First-principles data

We ran one-shot HSE06 on r2SCAN+rVV10 orbitals and geometries on a slab model of the orthorhombic Pca21 ZrO2 (100) surface (free-standing, 6 cation layers) (polar axis c, 1×2 cell, bare, doped with 1 La for Zr and 1 interstitial H per 51 Å² cell, dopants in the outermost cation layer) (remark: the same calculation in r2SCAN+rVV10 missed its lab check; the doped film is only metastable) and found that its segregation energy from the film's middle (negative if favorable) is -2.352 eV per La.
When the gas-phase dissociative ionization e⁻ + SnMe3(CH2tBu) → SnMe2(CH2tBu) + CH3⁺ + 2 e⁻ is calculated with ωB97M-V//ωB97X-D3(BJ) (remark: not checked against measurements), the thermochemical threshold energy at 0 K is 12.71 eV.
We ran transition-state theory on r2SCAN+rVV10 on the reaction O-H* + O-HfCl3* → (O)2HfCl2* + HCl (later ligand exchange; following O-H* + HfCl4 → O-HfCl3* + HCl; the grafted Hf is bonded to one O and one OH of the surface) on amorphous SiO2 with an areal OH density of 4.1 groups/nm² (in-plane supercell area 1.45 nm²) (remark: this method missed its lab check on barriers; a higher saddle may lie on the way; one patch of a glass that a learned potential made; the products lie above the transition state) and found that its log10 of the rate constant of crossing the barrier in s⁻¹ (100 °C) is 6.9, its log10 of the rate constant of crossing the barrier in s⁻¹ (200 °C) is 8.4, its log10 of the rate constant of crossing the barrier in s⁻¹ (300 °C) is 9.3 and its log10 of the rate constant of crossing the barrier in s⁻¹ (400 °C) is 10.0.
When a Ga atom (bonded to 4 O; 3.51 Å from the defect) at interstitial H (charge -1; as H on metal; nearest metals Zn at 1.6 Å, Zn at 1.7 Å, Ga at 2.5 Å, Ga at 2.8 Å and In at 3.5 Å) in InGaZnO4 in the amorphous phase is calculated with DFT (r2SCAN) (remark: not checked against measurements; a learned potential made the glass; usually not the lowest form at this charge; includes a lasting rearrangement of the glass; without the cell's charged background, about 0.2 eV higher per unit of positive charge; with the core hole its sign may differ), the initial-state Ga 1s binding-energy shift (relative to its element's mean in the defect-free film) is -0.07 eV and the initial-state Ga 1s binding-energy shift (relative to the same atom without the defect) is -0.07 eV.
We ran r2SCAN+rVV10 on a slab model of the orthorhombic Pca21 ZrO2 (010) surface (free-standing, 6 cation layers) (c as the polar axis, biaxial strain of +3%, no adsorbates) (remark: not checked against measurements) and found that its in-plane stress along the cell's 5.24 Å edge (of the equally strained bulk crystal, positive if tensile) is 10.51 GPa, its in-plane stress perpendicular to the cell's 5.24 Å edge (of the equally strained bulk crystal, positive if tensile) is 8.65 GPa and its in-plane shear stress magnitude along the cell's 5.24 Å edge (of the equally strained bulk crystal) is 0.00 GPa.
When the first transition structure for scission of the Si-N bond of Si(CH3)(OH)2-NHSiH3, a molecular model of SiCN, by the F⁻ ion in water (3 further explicit waters, etchant at 1 mol/L, associative path; at this point: Si-F forms) is calculated with B3LYP-D4/C-PCM, the Si-N distance (bond to the leaving group) is 1.751 Å, the magnitude of the imaginary frequency is 125 cm-1, the Si-F distance (forming bond) is 2.212 Å and the angle between the forming bond and the bond to the leaving group is 82 degrees.
When RuH(PF3)4 adsorbed on Al-terminated RuAl(100) is calculated with r2SCAN+rVV10//rev-vdW-DF2 (remark: the same calculation in rev-vdW-DF2 missed its lab check; some starts fell apart, so it may be short-lived), the formation energy (against Ru(s), HF(g), PH3(g) and H2(g)) is -10.21 eV.
We ran DFT (r2SCAN) on an O vacancy holding one H in amorphous Ga-Zn oxide (Ga:Zn = 1:5) (charge +1, with H bonded to Zn at 1.78 Å, Zn at 1.78 Å, Zn at 1.85 Å, and 2.89 Å from the nearest O) (remark: a learned potential made the glass; this method's wavenumbers just missed their lab check) and found that its highest harmonic wavenumber of H is 1278 cm-1 and its Bader charge of H is -0.47 e.
We ran ωB97M-V//r2SCAN+rVV10 on the ligand transfer F* + Sn(acac)2 → acac* + SnF(acac), which hands acac to the added Al atom (originally bonded to 5 F) on α-AlF3(01-12) with one added AlF3 unit (1.92 nm² cell) (remark: not checked against measurements) and found that its adsorption energy before reaction (negative if bound) is -0.68 eV, its reaction energy (from the separated reactants to the adsorbed products, before desorption) is -2.15 eV and its reaction energy (from the separated reactants to the separated products, in the surface's lowest form found) is -1.08 eV.
When In at the (10-12)[1-210] symmetric tilt grain boundary of hcp Ru (replacing ruthenium 3.4 Å from the grain-boundary plane, one solute atom for every 0.69 nm²) is calculated with DFT (r2SCAN) (remark: this method missed its lab check), the segregation energy from a substitutional site in bulk Ru (negative if bound) is -0.26 eV.
We ran rev-vdW-DF2 on the reaction of adsorbed HI with adsorbed O to form adsorbed OH and adsorbed I on molybdenum (110) (remark: this method missed its lab check) and found that its activation barrier from the separately adsorbed reactants is 0.10 eV.
When an adlayer of atomic Br on N/Ti-terminated TiN(100) (1.07 nm² cell) is calculated with optB88-vdW//rev-vdW-DF2 (remark: not checked against measurements), the mean formation energy per adsorbate (7.5 per nm², against Br2(g)) is -1.87 eV, the mean formation energy per adsorbate (8.4 per nm², against Br2(g)) is -1.76 eV, the mean formation energy per adsorbate (9.3 per nm², against Br2(g)) is -1.57 eV and the mean formation energy per adsorbate (11.2 per nm², against Br2(g)) is -1.28 eV.
We ran r2SCAN+rVV10 on a C atom (bonded to O and 2 C) of intact adsorbed hexafluoroacetylacetone (enol) on bare α-Al2O3 (0001) substrate (coverage 0.73 × 10¹⁴ cm⁻²) (remark: at best metastable, as a reacted form is lower; a bond of the surface opens) and found that its bond length C-O is 1.33 Å, its shortest bond length C-C is 1.34 Å, its longest bond length C-C is 1.50 Å and its height above the adsorbate-free surface's top heavy atom is 2.9 Å.
When an anatase cell of 8 TiO2 units with 4 Ga and 4 Ta occupying Ti positions (lowest-energy configuration found, relaxed to zero stress, space group P2/c) is calculated with r2SCAN+rVV10 (remark: not checked against measurements), the share of O in the valence band edge is 0.98, the share of Ta in the conduction band edge is 0.65, the share of Ga in the conduction band edge is 0.27 and the share of O in the conduction band edge is 0.08.
We ran r2SCAN-D4/SMD//B3LYP-D4 on the splitting of the silicon–chlorine bond of Si(SiH3)3–Cl (a cluster mimicking silicon etched with a halogen) by solvent water with assistance from NH3 (3 additional explicit water molecules, 1 M etchant, associative mechanism) (remark: this method missed its lab check) and found that its Gibbs energy of the reactant complex relative to the separated reactants (25 °C) is 25.9 kJ/mol, its Gibbs energy of the intermediate relative to the separated reactants (adduct, 25 °C) is 19.2 kJ/mol and its Gibbs energy of the product complex relative to the separated reactants (25 °C) is -47.8 kJ/mol.
When perovskite CaTiO3 with 5 Zr for Ti in 8 formula units (one quasi-random cell, stress-free, space group P1, pseudocubic axes a ≤ b ≤ c) is calculated with DFT (LDA) (remark: the same calculation in PBEsol on the r2SCAN+rVV10 structure missed its lab check), the optical permittivity along a is 5.04, the optical permittivity along b is 5.16 and the optical permittivity along c is 5.07.
When Hf0.5Zr0.5O2 (polar orthorhombic, Pca2_1) co-doped with Gd on 12.5% and Ce on 6.25% of cation sites, with charge-compensating vacancies on 3.12% of the O sublattice (fully relaxed Hf13Zr13Gd4Ce2O62 supercell, one special quasi-random structure) is calculated with DFT (r2SCAN) (remark: the polar phase is strongly distorted; a more distorted form of the stress-free polar phase is lower; linear only in small fields), the mean static permittivity (at fixed strain) is 35.1, the static permittivity along the long axis a (at fixed strain) is 24.5, the static permittivity along b (at fixed strain) is 32.2 and the static permittivity along the polar axis c (at fixed strain) is 48.7.
We ran PBEsol on r2SCAN+rVV10 geometries on Si_Hf at the 180° domain wall on (010) in polar orthorhombic HfO2 (space group Pca2_1) (DW type: locally Pbca with tetragonal pattern inverted and no polar-layer offset, charge: 0, defect position in nonpolar parent cell: (0, 0, 0), DW area per defect: 53 Å²) (remark: not checked against measurements) and found that its binding energy to the wall (positive if they attract) is 0.010 eV and its size of its energy difference between the two domains is 0.000 eV.
We ran r2SCAN+rVV10 on a surface N atom (bonded to H and Si, and to Hf of the adsorbate; accepting an H bond from N; 0.1 Å above the adsorbate-free surface's top heavy atom) beside the adsorbed product of the step N-Hf(NH2)(NEtMe)2* + NH3 → N-Hf(NH2)2(NEtMe)* + HNEtMe (earlier: Hf(NEtMe)4 binds at N-H and loses NEtMe as HNEtMe, then NH3 replaces the grafted group's NEtMe with NH2, releasing HNEtMe) on β-Si3N4(0001) slab terminated by 6.0 NH2 and 6.0 NH per square nanometer of surface (coverage 0.67 × 10¹⁴ cm⁻²) (remark: the product may have lower forms) and found that its bond length N-H is 1.01 Å, its bond length N-Si is 1.70 Å, its bond length N-Hf (to the adsorbate) is 2.12 Å and its hydrogen-bond length from H to its acceptor (accepted from N) is 2.26 Å.
When an ordered alloy with Sn on 1 of 32 Si sites in Si [Fd-3m] (neutral Si31Sn cell of symmetry I-43m, in shear on (111) along [11-2], other stresses relaxed) is calculated with DFT (r2SCAN), the volume change (at 42% shear strain) is -6.8 %.
When the gas-phase dissociation AlFCl2⁻ → AlCl2 + F⁻ is calculated with ωB97M-V//ωB97X-D3(BJ) (remark: not checked against measurements), the dissociation energy at 0 K is 4.40 eV.
When the reaction Si-O + HCl → Si-Cl + H-O of one molecule with one Si-O bond in Si2N2O glass (at one 1.63 Å bond selected for low transition-state and product energies, attacked Si coordinated by 3 O and 1 N, leaving O by 2 Si, Si–O–Si angle 120°) is calculated with r2SCAN+rVV10 (remark: not checked against measurements; a learned potential made the glass), the energy of the molecule beside the bond before it reacts (relative to the free gas and the empty glass) is -0.06 eV.
We ran r2SCAN-D4//ωB97X-D3(BJ) on gas-phase S3 fragmenting into S2 and atomic sulfur (parent molecule: trisulfur) (remark: not checked against measurements) and found that its bond dissociation energy at 0 K is 2.66 eV.
We ran DFT (r2SCAN) on an O atom (of a hydroxyl; neighbours In at 2.14 Å (which has 6 O), In at 2.31 Å (6 O); H at 0.968 Å; 0.97 Å from the defect) at interstitial H (charge -1; as a hydroxyl; nearest metals In at 2.6 Å, Ga at 2.8 Å, Ga at 2.8 Å, In at 2.9 Å and Ga at 3.0 Å) in non-crystalline In-Ga oxide of metal composition In:Ga = 3:1 (remark: not checked against measurements; a learned potential made the glass; it may ionize in a larger cell; metals trap two of the electrons, and in HSE06 such forms are almost never as stable as charge +1; without the cell's charged background, about 0.2 eV higher per unit of positive charge; with the core hole its sign may differ) and found that its initial-state O 1s binding-energy shift (relative to its element's mean in the defect-free film) is 0.57 eV and its initial-state O 1s binding-energy shift (relative to the same atom without the defect) is 0.17 eV.
When gaseous TiCl3(NMe2)⁻ (doublet, anion of: trichloro(dimethylamido)titanium) is calculated with ωB97X-D3(BJ), the Ti-Cl distance (center to ligand) is 2.322 Å, the Ti-N distance is 1.901 Å, the smallest Cl-Ti-Cl angle is 109 degrees, the largest Cl-Ti-Cl angle is 114 degrees, the smallest Cl-Ti-N angle is 104 degrees and the largest Cl-Ti-N angle is 110 degrees.
We ran DFT (r2SCAN) on an O atom (neighbours In at 2.08 Å (which has 5 O), In at 2.11 Å (5 O), In at 2.24 Å (6 O), In at 2.29 Å (7 O); 2.52 Å from the defect) at interstitial H (charge -1; as H on metal; nearest metals In at 1.9 Å, In at 2.0 Å, In at 2.8 Å, In at 2.8 Å and In at 3.3 Å) in In2O3 in the amorphous phase (remark: not checked against measurements; a learned potential made the glass; usually not the lowest form at this charge; without the cell's charged background, about 0.2 eV higher per unit of positive charge; with the core hole its sign may differ) and found that its initial-state O 1s binding-energy shift (relative to its element's mean in the defect-free film) is -0.49 eV and its initial-state O 1s binding-energy shift (relative to the same atom without the defect) is -0.49 eV.
We ran DFT (r2SCAN) on nitrogen-site fluorine complexed with a nitrogen-site vacancy in wurtzite GaN [P6_3mc] (in the lowest-energy configuration along its migration path) (remark: the pair may not be bound; a rival form or path lies close; not checked against measurements) and found that its lowest principal value of the elastic dipole (positive if it expands the crystal) (charge +3, Fermi level at the valence band top) is 5.6 eV, its middle principal value of the elastic dipole (positive if it expands the crystal) (charge +3, Fermi level at the valence band top) is 9.5 eV and its highest principal value of the elastic dipole (positive if it expands the crystal) (charge +3, Fermi level at the valence band top) is 12.5 eV.
When an adlayer of Cp on Al-terminated γ-TiAl(110) (slab cell with a surface area of 1.83 nm²) is calculated with rev-vdW-DF2 (remark: not checked against measurements; the surface itself rearranges), the mean formation energy per adsorbate (4.9 per nm², against CH4(g) and H2(g)) is 5.94 eV.
When the aqueous cleavage of the Si-N bond of SiCl(OH)2-NHSiH3 (a cluster model of nitride with leftover Cl) by water (helped by H3PO4) (3 additional explicit water molecules, 1 M etchant, associative mechanism) is calculated with LC-ωPBE-D3(BJ)/SMD//B3LYP-D4 (remark: this method missed its lab check), the Gibbs energy of the reactant complex relative to the separated reactants (25 °C) is 14.0 kJ/mol, the Gibbs energy of the first transition state relative to the separated reactants (Si-O forms, 25 °C) is 47.7 kJ/mol, the Gibbs energy of the first intermediate relative to the separated reactants (adduct, 25 °C) is 37.8 kJ/mol, the Gibbs energy of the second transition state relative to the separated reactants (2 H transfers, 25 °C) is 41.0 kJ/mol, the Gibbs energy of the second intermediate relative to the separated reactants (adduct, 25 °C) is -3.8 kJ/mol and the Gibbs energy of the third transition state relative to the separated reactants (Si-N breaks, 25 °C) is 19.1 kJ/mol.
We ran r2SCAN+rVV10 on the reaction Hf-O + H2 → Hf-H + H-O of one molecule with one Hf-O bond in HfO2 glass (unreacted molecule beside one Hf–O bond (1.92 Å, chosen for a low saddle-point energy), Hf under attack 7-fold coordinated by O, leaving O 2-fold by Hf at 113° to the bond) (remark: a learned potential made the glass) and found that its Bader charge of the attacked Hf is 2.59 e, its Bader charge of the leaving O is -1.23 e, its Bader charge of the molecule's attacking H is -0.02 e and its Bader charge of the transferred H is 0.01 e.
When an O atom (bonded to 1 In and 2 Ga at 1.82 to 2.08 Å) in non-crystalline In-Ga oxide of metal composition In:Ga = 1:5 (sample 1, generated by quenching, no defect introduced) is calculated with r2SCAN with semicore states (remark: such values missed their lab check; a learned potential made the glass), the quadrupole coupling C_Q of ¹⁷O is 4.79 MHz.
When the dissociation of adsorbed HCl into adsorbed Cl and H on Hf/N-terminated HfN(100) is calculated with harmonic transition-state theory on r2SCAN+rVV10//rev-vdW-DF2 (remark: the same calculation in rev-vdW-DF2 missed its lab check on barriers; the program warned about an electronic state; probably too high; no saddle, as the path falls straight to the products; a reactant or product has no intact minimum), the log10 of the backward rate constant in s⁻¹ (300 °C, per site at unit coverages) is -11.3.